PBEsol gives YScAl2N4 [Pmm2] an electron effective mass of 0.34 m_e. r2SCAN+D4 predicts that BiTeI [P63mc] has an electron effective mass of 0.35 m_e. r2SCAN predicts that Zn2SnGeO6 [Ima2] has an electron effective mass of 0.32 m_e. PBE predicts that SnAlInGeO6 [R3] has an electron effective mass of 1.13 m_e.